Relaxed structures from a DFT study of interstitial Ru in MgZnSe2 (P-4m2)

They can include metastable forms and reference structures, such as a clean host or a free molecule. Learned potentials proposed many of the starting structures, and made any amorphous part.

A periodic cell (Mg24RuSe48Zn24, net moment 2 μB), relaxed in r2SCAN+rVV10:
97
Lattice="0 8.1612 11.6317 8.1612 -12.2419 0 8.1612 12.2419 0" pbc="T T T"
Mg 8.166 -8.151 0.015
Mg 4.075 -4.086 0.014
Mg 4.085 0.002 0.007
Mg 8.169 -0.027 0.01
Mg 12.245 -0.016 0.009
Mg 4.079 4.101 0.018
Mg 8.165 4.073 0.016
Mg 12.244 4.08 0.015
Mg 8.177 8.155 0.015
Mg 8.164 12.24 0.007
Se 8.162 -10.201 1.535
Se 8.137 -6.105 1.527
Se 8.142 -2.079 1.519
Se 12.283 -2.066 1.522
Se 4.081 -2.041 1.528
Se 4.086 2.047 1.534
Se 8.165 2.021 1.535
Se 12.248 2.03 1.534
Se 4.11 6.149 1.529
Se 8.168 6.114 1.54
Se 12.239 6.118 1.541
Se 8.173 10.199 1.532
Ru 10.203 -4.095 1.629
Zn 6.116 -6.115 2.924
Zn 6.119 -2.061 2.911
Zn 2.044 2.012 2.903
Zn 6.125 2.035 2.919
Zn 14.285 2.036 2.921
Zn 10.206 2.062 2.906
Zn 6.132 6.131 2.926
Zn 10.204 6.12 2.919
Zn 6.139 10.188 2.92
Zn 10.209 10.188 2.909
Zn 10.203 -6.197 3.019
Zn 10.217 -1.961 2.986
Se 6.115 -4.084 4.31
Se 2.045 -0.02 4.287
Se 6.132 -0.014 4.287
Se 10.207 0.035 4.309
Se 14.285 -0.009 4.295
Se 2.044 4.034 4.314
Se 6.124 4.079 4.296
Se 10.204 4.086 4.303
Se 14.284 4.079 4.298
Se 6.129 8.163 4.311
Se 10.203 8.157 4.297
Se 10.204 -4.074 4.414
Mg 8.137 -4.068 5.848
Mg 4.086 -0.025 5.808
Mg 8.154 -0.005 5.832
Mg 12.258 -0.004 5.834
Mg 4.097 4.075 5.835
Mg 8.161 4.08 5.828
Mg 12.246 4.08 5.828
Mg 4.106 8.174 5.848
Mg 8.169 8.158 5.827
Mg 12.236 8.159 5.826
Mg 8.168 12.22 5.814
Mg 8.151 16.317 5.836
Se 8.168 -6.117 7.345
Se 4.077 2.013 7.333
Se 4.081 6.124 7.344
Se 8.173 14.258 7.337
Se 8.16 -2.031 7.37
Se 8.168 2.037 7.355
Se 12.246 2.038 7.356
Se 8.168 6.119 7.356
Se 12.243 6.12 7.355
Se 4.094 10.211 7.371
Se 8.163 10.193 7.358
Se 12.246 10.194 7.358
Zn 6.121 -2.039 8.745
Zn 10.208 -2.04 8.742
Zn 6.114 2.015 8.711
Zn 10.207 2.044 8.747
Zn 2.044 6.116 8.731
Zn 6.118 6.127 8.715
Zn 10.206 6.108 8.747
Zn 14.292 6.129 8.716
Zn 10.204 10.195 8.738
Zn 6.136 14.258 8.715
Zn 10.206 14.271 8.731
Zn 6.13 10.201 8.75
Se 6.123 0 10.123
Se 10.205 0.001 10.12
Se 2.046 4.072 10.111
Se 6.073 4.07 10.065
Se 10.209 4.076 10.147
Se 2.044 8.155 10.113
Se 6.128 8.152 10.114
Se 10.208 8.154 10.116
Se 14.284 8.156 10.112
Se 6.124 12.242 10.126
Se 10.205 12.235 10.119
Se 6.178 16.314 10.068
Mg 8.072 4.064 11.566
Mg 12.341 4.077 11.572

A periodic cell (Mg12RuSe24Zn12, net moment 2 μB), relaxed in r2SCAN+rVV10 with forces of up to 0.18 eV/Å left:
49
Lattice="-4.0806 -8.1612 -5.8158 4.0806 -8.1612 5.8158 -8.1612 4.0806 5.8158" pbc="T T T"
Zn -6.059 -6.1 -2.909
Se -2.052 -4.043 -1.552
Se -2.05 -12.235 -1.543
Se -6.086 -8.14 -1.525
Se -1.996 -8.147 -1.545
Se -6.125 -4.075 -1.502
Mg -4.068 -12.227 0.001
Mg -0.011 -12.221 -0.014
Mg -8.11 -8.172 0.016
Mg -4.029 -8.153 -0.021
Mg -8.144 -4.06 0.042
Mg -4.067 -4.05 -0.004
Mg -0.018 -4.05 -0.011
Se 0.028 -14.266 1.505
Se -4.136 -10.182 1.523
Se -0.234 -10.21 1.502
Se -8.17 -6.122 1.507
Se -4.055 -6.108 1.488
Se -0.019 -6.106 1.496
Se -8.153 -2.015 1.532
Se -4.072 -2.024 1.543
Se -0.001 -2.025 1.527
Zn -6.105 -6.109 2.829
Zn -6.173 -10.222 2.874
Zn 1.923 -10.154 2.9
Zn -10.197 -6.113 2.905
Zn -2.041 -6.1 2.893
Zn 1.992 -6.111 2.898
Zn -10.195 -2.023 2.906
Zn -6.12 -1.963 2.888
Zn -2.026 -2.025 2.922
Zn -2.193 -10.179 3.007
Se -6.135 -8.137 4.243
Se -6.094 -4.09 4.222
Se -6.107 -12.185 4.347
Se -2.052 -8.127 4.298
Se 2.002 -8.14 4.297
Se -2.019 -4.067 4.283
Se -6.086 0.002 4.344
Mg 4.051 -8.157 5.813
Mg -4.089 -8.137 5.819
Mg -0.023 -8.144 5.838
Mg -8.113 -4.092 5.82
Mg -4.043 -4.069 5.827
Ru -5.917 -6.024 6.208
Se -4.121 -2.04 7.346
Se -3.818 -6.129 7.42
Se 0.064 -6.098 7.358
Zn -1.832 -6.082 8.883

A periodic cell (Mg12RuSe24Zn12, charge -1, net moment 1 μB), relaxed in r2SCAN+rVV10:
49
Lattice="-4.0806 -8.1612 -5.8158 4.0806 -8.1612 5.8158 -8.1612 4.0806 5.8158" pbc="T T T"
Zn -2.034 -10.249 -2.856
Zn -6.091 -6.199 -2.872
Se -2.064 -12.271 -1.493
Se -6.086 -8.211 -1.455
Se -2.086 -8.188 -1.538
Se -2.024 -4.252 -1.455
Se -6.16 -4.279 -1.409
Mg -0.006 -12.244 0.025
Mg -8.153 -8.157 0.018
Mg -8.175 -4.088 0.049
Mg -4.084 -4.048 0.005
Mg -0.002 -4.029 0.021
Mg -4.043 -12.211 0.111
Mg -4.051 -8.159 0.092
Se 0.002 -10.014 1.112
Se 0.005 -14.342 1.506
Se -8.139 -2.032 1.535
Se -4.028 -2.016 1.542
Se -4 -10.176 1.642
Se -8.177 -6.134 1.569
Se -4.081 -6.085 1.577
Se -0.013 -6.041 1.568
Se 0.002 -2.022 1.559
Ru -0.106 -11.644 2.93
Zn -6.086 -10.2 2.908
Zn -6.125 -6.131 2.945
Zn 2.043 -6.098 2.912
Zn -10.201 -2.106 2.896
Zn -6.069 -2.007 2.889
Zn 1.837 -10.129 2.957
Zn -1.884 -9.993 3.049
Zn -2.061 -6.021 2.954
Zn -2.021 -2.048 2.97
Se -6.097 -12.252 4.294
Se -6.133 -8.184 4.302
Se 2.046 -8.097 4.308
Se -6.078 -4.033 4.261
Se -6.116 0.009 4.31
Se -2.113 -7.984 4.398
Se -2.025 -4.037 4.393
Mg -8.166 -3.83 5.686
Mg -0.006 -8.172 5.788
Mg -4.16 -8.097 5.901
Mg -4.104 -4.103 5.883
Se 0.022 -6.154 7.368
Se -4.075 -2.03 7.364
Se -4.153 -6.097 7.462
Zn -2.038 -6.125 8.711
Mg -4.067 -4.111 11.601

A periodic cell (Mg12RuSe24Zn12, charge -1, net moment 1 μB), relaxed in r2SCAN+rVV10 with forces of up to 0.11 eV/Å left:
49
Lattice="-4.0806 -8.1612 -5.8158 4.0806 -8.1612 5.8158 -8.1612 4.0806 5.8158" pbc="T T T"
Zn -6.162 -6.145 -2.861
Zn -2.134 -6.065 -2.891
Zn -2.248 -10.067 -2.842
Se -2.145 -12.07 -1.482
Se -6.274 -8.159 -1.46
Se -2.216 -8.055 -1.476
Se -6.154 -4.104 -1.476
Se -2.091 -4.042 -1.51
Mg -0.07 -12.255 -0.048
Mg -0.137 -8.234 -0.03
Mg -4.113 -4.077 0.033
Mg -0.048 -4.046 0.023
Mg -4.246 -8.177 0.075
Mg -8.168 -4.233 0.093
Se -0.154 -6.165 1.417
Se -0.074 -14.267 1.527
Se -0.006 -10.233 1.529
Se -4.164 -2.015 1.536
Se -0.129 -1.963 1.494
Se -4.041 -10.191 1.609
Se -4.168 -6.11 1.56
Se -8.226 -2.147 1.583
Se -8.274 -6.232 1.687
Zn -2.002 -10.217 2.929
Zn 2.025 -10.182 2.908
Ru -8.298 -8.859 2.901
Zn -2.092 -6.173 2.894
Zn -2.133 -2.014 2.939
Zn -6.067 -10.16 3.024
Zn -6.18 -6.08 2.954
Zn -6.186 -1.993 2.952
Se 1.997 -8.108 4.183
Se -2.054 -4.134 4.218
Se -2.042 -8.181 4.316
Se -6.231 -4.045 4.305
Se -6.152 0.019 4.342
Se -6.088 -12.269 4.362
Se -6.066 -8.027 4.433
Mg 4.011 -8.09 5.729
Mg -4.14 -4.383 5.669
Mg 0.033 -8.148 5.788
Mg -4.035 -8.283 5.892
Mg -0.08 -4.048 5.862
Mg -4.218 -0.207 6.019
Se -3.661 -2.436 7.051
Se -0.015 -6.12 7.344
Se -4.065 -6.242 7.389
Zn -6.165 -2.037 8.338
Zn -2.026 -6.102 8.755

A periodic cell (Mg24RuSe48Zn24, charge +1, net moment 1 μB), relaxed in r2SCAN+rVV10:
97
Lattice="0 8.1612 11.6317 8.1612 -12.2419 0 8.1612 12.2419 0" pbc="T T T"
Mg 8.174 -8.175 0.007
Mg 0.015 0.002 0.023
Mg 4.105 4.08 0.05
Mg 12.242 4.089 0.049
Mg 8.179 8.14 0.002
Se 8.169 -2.034 1.341
Se 8.17 -6.099 1.487
Se 4.028 -2.038 1.48
Se 12.318 -2.035 1.47
Se 8.176 2.038 1.479
Se 8.172 10.187 1.534
Se 8.18 -10.197 1.551
Se 4.128 2.025 1.571
Se 12.23 2.03 1.565
Se 4.07 6.133 1.575
Se 8.173 6.112 1.553
Se 12.28 6.137 1.581
Zn 6.07 -2.042 2.682
Zn 10.268 -2.047 2.662
Zn 6.191 -6.087 2.914
Zn 10.155 -6.091 2.899
Zn 6.2 2.015 2.9
Zn 10.158 2.015 2.896
Zn 2.064 2.056 2.924
Zn 14.292 2.06 2.917
Zn 6.131 6.104 2.929
Zn 10.215 6.104 2.931
Zn 6.153 10.2 2.936
Zn 10.188 10.199 2.939
Ru 8.172 -2.034 4.237
Se 6.267 -3.984 4.298
Se 10.079 -3.982 4.288
Se 6.274 -0.087 4.292
Se 10.079 -0.092 4.281
Se 2.088 0.005 4.298
Se 14.264 0.007 4.294
Se 6.147 4.042 4.294
Se 10.209 4.04 4.295
Se 2.047 4.118 4.286
Se 14.306 4.115 4.29
Se 6.098 8.157 4.305
Se 10.244 8.155 4.308
Mg 4.146 -0.037 5.801
Mg 12.204 -0.037 5.793
Mg 4.094 4.08 5.808
Mg 8.178 4.102 5.823
Mg 12.259 4.077 5.813
Mg 4.039 8.204 5.806
Mg 8.168 8.172 5.806
Mg 12.3 8.203 5.815
Mg 8.174 12.238 5.794
Mg 8.177 16.294 5.817
Mg 8.177 -4.164 6.02
Mg 8.183 0.103 6.008
Se 4.104 2.019 7.304
Se 12.252 2.014 7.307
Se 4.078 6.141 7.305
Se 8.176 6.141 7.337
Se 12.274 6.136 7.309
Se 4.077 10.211 7.346
Se 8.168 10.211 7.329
Se 8.182 14.255 7.335
Se 8.179 -6.212 7.423
Se 8.174 -2.026 7.393
Se 8.179 2.129 7.438
Se 12.268 10.211 7.353
Zn 6.089 2.042 8.749
Zn 6.121 6.143 8.69
Zn 10.229 6.142 8.691
Zn 6.13 10.224 8.706
Zn 10.206 10.225 8.705
Zn 6.135 14.251 8.7
Zn 10.228 14.253 8.702
Zn 6.112 -2.031 8.767
Zn 10.237 -2.031 8.766
Zn 10.267 2.042 8.752
Zn 2.093 6.101 8.758
Zn 14.266 6.097 8.754
Se 6.118 0.01 10.139
Se 10.233 0.006 10.14
Se 2.061 4.045 10.102
Se 6.099 4.103 10.078
Se 10.254 4.104 10.081
Se 2.049 8.158 10.117
Se 6.11 8.179 10.068
Se 10.234 8.18 10.069
Se 14.307 8.154 10.114
Se 6.12 12.239 10.115
Se 10.227 12.24 10.115
Se 6.139 16.284 10.101
Mg 8.175 4.036 11.523
Mg 8.171 8.219 11.526
Mg 4.087 4.043 11.625
Mg 12.272 4.042 11.62
Mg 4.096 8.198 11.616
Mg 12.254 8.203 11.607
Mg 8.173 12.267 11.616

A periodic cell (Mg12RuSe24Zn12, charge +3, net moment 1 μB), relaxed in HSE06:
49
Lattice="-4.0806 -8.1612 -5.8158 4.0806 -8.1612 5.8158 -8.1612 4.0806 5.8158" pbc="T T T"
Zn -6.158 -6.057 -2.948
Zn -2.129 -6.119 -2.819
Se -2.012 -12.287 -1.574
Se -6.255 -8.318 -1.539
Se -2.022 -8.158 -1.469
Se -6.058 -4.083 -1.494
Se -2.007 -4.088 -1.447
Mg -4.055 -12.209 -0.057
Mg -8.157 -4.054 -0.086
Mg -0.01 -12.295 0.017
Mg -4.085 -8.246 -0.008
Mg -4.042 -4.127 0.063
Mg -8.087 -7.899 0.242
Se 0.233 -2.057 1.384
Se -3.991 -10.24 1.505
Se 0.074 -10.22 1.477
Se -4.069 -6.189 1.494
Se -8.328 -2.058 1.467
Se -0.028 -14.329 1.566
Se -0.027 -6.116 1.551
Se -8.068 -5.904 1.665
Se -4.039 -2.041 1.717
Zn -1.691 -2.077 2.722
Zn -6.011 -10.218 2.828
Zn -6.385 -2.056 2.755
Zn 2.026 -10.257 2.946
Zn -1.94 -10.216 2.887
Zn -2.08 -6.215 2.882
Zn 1.997 -6.157 2.88
Zn -5.993 -6.135 2.946
Zn -10.125 -6.103 2.995
Se -6.113 -12.256 4.21
Se -6.16 -8.202 4.244
Se -1.994 -8.195 4.32
Se 2.083 -8.181 4.261
Se -2.159 -3.978 4.265
Se -5.906 -3.944 4.346
Ru -4.032 -2.059 4.34
Se -5.887 -0.163 4.318
Mg -4.095 -8.22 5.731
Mg -8.12 -12.196 5.762
Mg 0.061 -8.14 5.815
Mg -8.077 -0.093 5.783
Mg -8.127 -4.056 5.851
Mg -3.989 -4.396 6.04
Se -4.055 -2.074 7.066
Se 0.025 -6.097 7.276
Se -4.026 -6.374 7.482
Zn -1.917 -6.153 8.705

A periodic cell (Mg12RuSe24Zn12, charge +2), relaxed in HSE06:
49
Lattice="-4.0806 -8.1612 -5.8158 4.0806 -8.1612 5.8158 -8.1612 4.0806 5.8158" pbc="T T T"
Zn -6.102 -6.218 -2.913
Zn -2.03 -10.438 -2.721
Zn -2.02 -5.909 -2.74
Se -2.074 -8.178 -1.654
Se -5.943 -4.102 -1.663
Se -6.176 -8.16 -1.456
Se -2.061 -12.404 -1.411
Se -1.999 -3.93 -1.448
Mg -7.91 -4.095 -0.173
Mg -4.118 -8.193 0.002
Mg -4.055 -4.07 0.039
Se -0.036 -10.208 1.44
Se 0.128 -14.453 1.531
Se -4.132 -6.14 1.499
Se -0.077 -6.103 1.475
Se -8.299 -5.987 1.518
Ru -10.213 -4.087 1.493
Se -8.287 -2.185 1.505
Se -4.095 -2.022 1.528
Se -4.126 -10.212 1.558
Se 0.12 -1.886 1.559
Zn 1.971 -6.156 2.827
Zn -2.04 -10.155 2.867
Zn -6.145 -6.059 2.907
Zn -2.1 -6.128 2.911
Zn -6.132 -2.106 2.909
Zn -2.074 -1.985 2.947
Zn -6.134 -10.168 2.989
Se 1.838 -8.17 4.213
Se -2.126 -8.165 4.306
Se -6.159 -8.106 4.282
Se -6.104 -4.079 4.32
Se -2.033 -4.061 4.256
Se -6.144 -0.057 4.286
Se -6.118 -12.238 4.546
Mg 3.833 -8.18 5.648
Mg -8.125 -8.235 5.847
Mg -4.154 -8.167 5.834
Mg -0.119 -8.132 5.849
Mg -8.168 -4.063 5.762
Mg -4.039 -4.072 5.829
Mg -0.068 -4.094 5.867
Mg -4.161 0.001 5.86
Mg -8.1 0.069 5.864
Se -4.039 -6.12 7.368
Se -0.015 -6.114 7.405
Se -4.077 -2.042 7.388
Zn -6.155 -6.088 8.618
Zn -2.037 -6.142 8.825

A periodic cell (Mg12RuSe24Zn12, charge +1, net moment 1 μB), relaxed in HSE06:
49
Lattice="-4.0806 -8.1612 -5.8158 4.0806 -8.1612 5.8158 -8.1612 4.0806 5.8158" pbc="T T T"
Zn -6.085 -6.241 -2.914
Zn -2.169 -10.389 -2.832
Se -2.088 -8.182 -1.631
Se -5.999 -4.125 -1.639
Se -2.079 -12.349 -1.458
Se -6.179 -8.203 -1.468
Se -2.036 -4.012 -1.521
Mg -7.934 -4.001 -0.08
Mg -4.116 -8.184 -0.011
Mg -4.066 -4.094 0.009
Mg -0.011 -4.115 0.01
Mg -8.201 -8.098 0.083
Se -0.032 -10.243 1.437
Se 0.084 -14.455 1.493
Se -0.067 -6.173 1.478
Se -4.138 -6.138 1.507
Se -8.273 -5.962 1.544
Ru -10.22 -4.085 1.503
Se -0.085 -2.074 1.525
Se -8.085 -1.996 1.489
Se -4.087 -2.043 1.513
Se -4.13 -10.209 1.552
Zn -2.04 -10.195 2.863
Zn -2.091 -6.138 2.897
Zn 1.976 -6.147 2.851
Zn -6.159 -6.024 2.926
Zn -6.08 -2 2.929
Zn -10.089 -1.884 2.933
Zn -6.123 -10.157 3.018
Zn -2.105 -2.076 2.955
Se 1.879 -8.178 4.225
Se -2.08 -8.176 4.274
Se -6.129 -8.079 4.308
Se -2.069 -4.116 4.315
Se -6.102 -4.025 4.321
Se -6.12 0.008 4.352
Se -6.111 -12.206 4.539
Mg 3.859 -8.275 5.714
Mg -8.189 -4.114 5.738
Mg -8.143 -8.261 5.816
Mg -4.083 -8.072 5.825
Mg -0.087 -8.142 5.845
Mg -0.057 -4.103 5.87
Mg -4.075 -4.033 5.87
Se -4.035 -6.065 7.4
Se -0.013 -6.126 7.407
Se -4.067 -1.997 7.41
Zn -6.161 -6.107 8.636
Zn -2.022 -6.091 8.855

A periodic cell (Mg12RuSe24Zn12, net moment 2 μB), relaxed in HSE06:
49
Lattice="-4.0806 -8.1612 -5.8158 4.0806 -8.1612 5.8158 -8.1612 4.0806 5.8158" pbc="T T T"
Zn -6.119 -6.167 -2.941
Zn -2.039 -10.279 -2.842
Zn -2.049 -6.049 -2.846
Se -6.042 -4.095 -1.595
Se -2.047 -12.287 -1.507
Se -6.131 -8.171 -1.516
Se -2.051 -8.164 -1.454
Se -2.029 -4.039 -1.519
Mg -8.027 -4.082 -0.072
Mg -4.106 -8.167 0.019
Mg -8.159 -8.145 0.018
Mg -4.068 -4.085 0.007
Se -0.021 -14.327 1.475
Se -4.101 -10.211 1.535
Se -0.006 -10.209 1.478
Se -8.127 -6.09 1.513
Se -4.078 -6.119 1.526
Se -0.01 -6.104 1.497
Ru -10.199 -4.082 1.544
Se -8.131 -2.072 1.506
Se -4.077 -2.042 1.516
Se -0.02 -2.012 1.492
Zn -2.033 -10.189 2.877
Zn -6.108 -6.102 2.92
Zn -2.036 -6.116 2.904
Zn -6.112 -2.049 2.904
Zn -2.037 -2.035 2.897
Zn -6.119 -10.212 2.955
Se 1.951 -8.165 4.224
Se -6.111 -8.151 4.301
Se -2.058 -8.162 4.279
Se -6.099 -4.073 4.309
Se -2.038 -4.076 4.291
Se -6.105 -0.009 4.301
Se -6.112 -12.248 4.361
Mg 3.959 -8.175 5.719
Mg -8.15 -8.188 5.807
Mg -4.08 -8.18 5.827
Mg -0.037 -8.164 5.817
Mg -8.143 -4.069 5.805
Mg -4.062 -4.08 5.827
Mg -0.015 -4.084 5.828
Mg -8.14 0.023 5.809
Se -4.062 -6.127 7.337
Se -0.021 -6.128 7.341
Se -4.059 -2.036 7.346
Zn -6.132 -6.122 8.663
Zn -6.13 -2.04 8.672
Zn -2.04 -6.116 8.763

A periodic cell (Mg12RuSe24Zn12, charge -1, net moment 1 μB), relaxed in HSE06 with forces of up to 0.13 eV/Å left:
49
Lattice="-4.0806 -8.1612 -5.8158 4.0806 -8.1612 5.8158 -8.1612 4.0806 5.8158" pbc="T T T"
Zn -6.176 -6.24 -2.884
Zn -2.047 -5.89 -2.774
Se -2.118 -12.083 -1.646
Se -6.097 -4.158 -1.591
Se -6.169 -8.216 -1.449
Se -2.065 -7.981 -1.369
Se -2.067 -3.937 -1.381
Mg -0.169 -12.26 -0.119
Mg -0.112 -0.132 -0.055
Mg -8.104 -4.295 -0.044
Mg -4.11 -8.173 0.05
Mg -0.029 -8.17 0.067
Mg -4.16 -4.086 0.063
Mg 0.001 -4.06 0.105
Ru -10.13 -2.538 0.731
Se -0.253 -14.327 1.321
Se -7.779 -2.162 1.317
Se -4.108 -10.255 1.507
Se -0.047 -10.268 1.492
Se -8.192 -6.198 1.604
Se -4.117 -6.126 1.573
Se -0.012 -6.125 1.559
Se -4.05 -2.055 1.595
Se 0.029 -2.033 1.589
Zn -10.174 -4.653 2.095
Zn -6.16 -10.229 2.854
Zn -2.074 -10.226 2.898
Zn 1.959 -10.19 2.891
Zn -6.156 -6.158 2.945
Zn -2.05 -6.133 2.927
Zn -1.99 -2.076 2.947
Zn 1.989 -6.02 3.039
Zn -6.039 -2.114 3.045
Se -6.153 -12.251 4.256
Se -6.173 -8.237 4.318
Se -2.083 -8.185 4.289
Se 1.944 -8.172 4.253
Se -2.053 -4.117 4.347
Se -6.157 -0.033 4.349
Se -6.132 -4.151 4.386
Mg -4.133 -8.24 5.831
Mg -0.05 -8.208 5.832
Mg 0.079 -4.143 5.776
Mg -4.077 -4.14 5.876
Mg -4.134 -0.036 5.894
Se -4.135 -6.2 7.358
Se -0.064 -6.167 7.355
Se -4.158 -2.092 7.365
Zn -2.092 -6.188 8.725

A periodic cell (Mg12RuSe24Zn12, charge -2), relaxed in HSE06:
49
Lattice="-4.0806 -8.1612 -5.8158 4.0806 -8.1612 5.8158 -8.1612 4.0806 5.8158" pbc="T T T"
Zn -6.133 -6.263 -2.917
Se -2.127 -12.078 -1.656
Se -6.142 -4.19 -1.61
Se -6.166 -8.22 -1.442
Se -2.055 -7.941 -1.32
Se -2.099 -3.926 -1.318
Mg -0.174 -12.251 -0.125
Mg -8.206 -4.274 -0.095
Mg -0.037 -0.063 -0.035
Mg -4.102 -8.175 0.057
Mg -0.033 -8.172 0.092
Mg -4.236 -4.059 0.08
Mg -0.019 -4.009 0.144
Se -7.603 -2.217 1.194
Se -0.24 -14.281 1.301
Se -4.114 -10.269 1.506
Se -0.037 -10.269 1.511
Se -8.186 -6.187 1.587
Se -4.117 -6.118 1.573
Se -0.001 -6.108 1.567
Se -4.055 -2.059 1.643
Se 0.052 -1.984 1.614
Zn -10.123 -4.519 2.112
Zn -6.17 -10.252 2.864
Zn -2.078 -10.247 2.905
Zn 1.972 -10.205 2.928
Zn -6.166 -6.158 2.928
Zn -2.044 -6.145 2.926
Zn -1.971 -2.079 2.942
Zn -10.141 -1.726 2.973
Zn 1.992 -6.036 3.062
Zn -6.109 -2.115 3.068
Se -6.201 -12.299 4.186
Se -6.199 -8.248 4.297
Se -2.113 -8.192 4.284
Se 1.965 -8.178 4.283
Se -6.137 -4.171 4.406
Se -2.044 -4.128 4.356
Se -6.179 -0.03 4.374
Mg -4.193 -8.322 5.847
Mg -0.069 -8.256 5.826
Mg 0.09 -4.17 5.785
Mg -4.076 -4.167 5.882
Mg -4.137 -0.031 5.899
Ru -5.983 -10.642 6.53
Se -4.156 -6.246 7.343
Se -0.058 -6.21 7.34
Se -4.17 -2.105 7.354
Zn -2.098 -6.222 8.692

A periodic cell (Mg12RuSe24Zn12, charge +4), relaxed in HSE06:
49
Lattice="-4.0806 -8.1612 -5.8158 4.0806 -8.1612 5.8158 -8.1612 4.0806 5.8158" pbc="T T T"
Zn -2.055 -10.223 -2.877
Zn -6.55 -6.162 -2.63
Zn -2.011 -6.137 -2.618
Se -2.068 -12.267 -1.552
Se -6.1 -8.227 -1.567
Se -2.035 -8.218 -1.487
Se -6.055 -4.098 -1.548
Se -2.013 -4.06 -1.476
Mg -0.174 -12.097 0.023
Mg -8.079 -8.196 0.015
Mg -4.097 -8.181 -0.014
Mg -8.001 -4.235 0.022
Mg -4.041 -4.17 0.024
Mg -0.144 -0.185 0.008
Mg -0.055 -8.156 0.084
Mg -0.008 -4.132 0.066
Se 0.115 -14.304 1.477
Se -4.037 -10.227 1.474
Se -4.038 -6.192 1.548
Se -4.068 -2.074 1.464
Se 0.029 -2.099 1.55
Se -8.239 -2.03 1.453
Se -0.013 -10.188 1.577
Se -8.154 -6.193 1.573
Se 0.005 -6.138 1.552
Zn -6.126 -10.241 2.603
Zn -6.076 -5.719 2.637
Zn -2.064 -10.185 2.909
Zn -1.99 -6.12 2.938
Zn 2.023 -6.137 2.91
Zn -2.031 -2.109 2.85
Zn 1.985 -10.213 2.956
Zn -5.636 -2.064 3.239
Se -2.019 -8.171 4.282
Se 2.026 -8.169 4.272
Se -2.078 -4.088 4.269
Se -6.103 -12.017 4.435
Se -6.152 -8.431 4.405
Se -6.161 -4.098 4.374
Se -6.104 -0.005 4.366
Mg -0.037 -4.047 5.727
Mg 0.013 -8.188 5.777
Mg -3.972 -7.987 5.778
Mg -4.045 -4.101 5.812
Ru -6.117 -10.208 5.961
Se -0.023 -6.1 7.265
Se -4.141 -2.068 7.299
Se -4.129 -6.084 7.389
Zn -2.051 -6.585 8.409

A periodic cell (Mg12RuSe24Zn12, charge +4), relaxed in DD-RSH-CAM:
49
Lattice="-4.0806 -8.1612 -5.8158 4.0806 -8.1612 5.8158 -8.1612 4.0806 5.8158" pbc="T T T"
Zn -2.055 -10.224 -2.877
Zn -6.529 -6.164 -2.643
Zn -2.011 -6.138 -2.605
Se -6.1 -8.231 -1.551
Se -2.076 -12.269 -1.541
Se -2.036 -8.224 -1.468
Se -6.046 -4.098 -1.535
Se -2.01 -4.055 -1.457
Mg -0.191 -12.087 0.023
Mg -8.08 -8.198 0.015
Mg -4.097 -8.186 -0.012
Mg -7.986 -4.245 0.02
Mg -4.037 -4.166 0.028
Mg -0.158 -0.196 0.008
Mg -0.054 -8.158 0.084
Mg -0.005 -4.13 0.065
Se 0.132 -14.304 1.448
Se -8.256 -2.028 1.423
Se -4.04 -10.229 1.466
Se -4.036 -6.193 1.529
Se 0.006 -6.137 1.532
Se -4.082 -2.072 1.455
Se 0.027 -2.102 1.54
Se -0.014 -10.186 1.565
Se -8.154 -6.197 1.558
Zn -6.126 -10.242 2.616
Zn -6.073 -5.732 2.646
Zn -2.065 -10.185 2.912
Zn -1.99 -6.12 2.933
Zn 2.022 -6.137 2.905
Zn -2.037 -2.11 2.851
Zn 1.985 -10.214 2.957
Zn -5.653 -2.063 3.243
Se -2.013 -8.169 4.296
Se 2.021 -8.167 4.283
Se -2.082 -4.089 4.284
Se -6.155 -8.403 4.426
Se -6.162 -4.108 4.391
Se -6.103 0.007 4.382
Se -6.103 -12.045 4.458
Mg -0.041 -4.047 5.729
Mg 0.014 -8.188 5.78
Mg -3.962 -7.973 5.774
Mg -4.048 -4.1 5.814
Ru -6.117 -10.209 5.923
Se -0.01 -6.099 7.248
Se -4.138 -2.069 7.288
Se -4.128 -6.081 7.377
Zn -2.043 -6.569 8.414

A periodic cell (Mg12RuSe24Zn12, charge +3, net moment 1 μB), relaxed in DD-RSH-CAM:
49
Lattice="-4.0806 -8.1612 -5.8158 4.0806 -8.1612 5.8158 -8.1612 4.0806 5.8158" pbc="T T T"
Zn -6.161 -6.062 -2.945
Zn -2.139 -6.116 -2.821
Se -2.016 -12.286 -1.56
Se -6.255 -8.327 -1.528
Se -2.022 -8.155 -1.455
Se -6.055 -4.082 -1.479
Se -2.007 -4.088 -1.426
Mg -4.056 -12.209 -0.056
Mg -8.16 -4.054 -0.093
Mg -0.012 -12.294 0.016
Mg -4.084 -8.246 -0.007
Mg -4.044 -4.123 0.069
Mg -8.079 -7.894 0.25
Se -8.35 -2.057 1.439
Se 0.254 -2.059 1.355
Se -0.035 -14.329 1.548
Se -3.993 -10.24 1.491
Se 0.077 -10.219 1.459
Se -4.069 -6.191 1.48
Se -0.024 -6.116 1.54
Se -8.063 -5.896 1.652
Se -4.039 -2.043 1.721
Zn -6.404 -2.061 2.733
Zn -1.672 -2.075 2.702
Zn -6.012 -10.216 2.831
Zn 2.023 -10.259 2.949
Zn -1.939 -10.215 2.885
Zn -2.079 -6.211 2.884
Zn 1.998 -6.16 2.885
Zn -5.989 -6.124 2.95
Zn -10.121 -6.101 2.995
Se -6.113 -12.261 4.216
Se -6.163 -8.195 4.255
Se -1.992 -8.194 4.337
Se 2.081 -8.185 4.281
Se -2.166 -3.966 4.279
Se -5.878 -0.18 4.333
Se -5.903 -3.932 4.361
Ru -4.03 -2.059 4.353
Mg -4.099 -8.22 5.724
Mg -8.115 -12.195 5.758
Mg 0.06 -8.146 5.822
Mg -8.073 -0.098 5.781
Mg -8.127 -4.054 5.852
Mg -3.994 -4.402 6.05
Se -4.056 -2.073 7.058
Se 0.022 -6.096 7.259
Se -4.026 -6.383 7.472
Zn -1.914 -6.163 8.709
